Computed values

compound	symmetry	case	theory	remark	result
YTOS	I4/mmm	(101) face, 3.7 Å thick layer	PBEsol	-	EA 4.13 eV
Li2H6SO3	Amm2	-	RPA@r²SCAN	doubtful: the cell and its end members may not have kept one structure	mixing enthalpy with respect to C2/m LiH$_{3}$O$_{2}$ and C2/m LiH$_{3}$S$_{2}$ 24.48 meV/atom
InGa$_{2}$AlP$_{4}$	P$\bar{4}$2m	Si dopant on a Ga site (Si$_{Ga}$), site fraction 1/8	r2SCAN	-	cell length a 5.568 Å; unit-cell edge length c 5.536 Å; doped-site bond distance d$_{avg}$, averaged over the 4 nearest neighbours 2.291 Å; relative variation of the volume per atom -0.569 %
HfVS$_{2}$Se$_{2}$	-	Bi dopant on a vanadium site (Bi$_{V}$) in a sheet, site fraction 1/6	PBEsol	-	WF 5.59 eV